| Crystal | Symmetry | Method | Largest atomic moment [μB] | Magnetisation [T] | Size of the spin polarisation at Fermi level [%] | Lead of parallel spins over the best other order [meV per magnetic atom] |
|---|---|---|---|---|---|---|
| Ba2YCu3O8 (barium yttrium copper oxide) | P4/mmm | DFT (r2SCAN) | 0.50 | 0.00 | 0.0 | -19 |